HISS+SOC predicts that the IrPtSi (110) surface (F-43m) (6.0 Å film) (remark: doubtful) has an average DOS within approximately ±0.2 eV of the Fermi level of 0.372 states/eV per atom.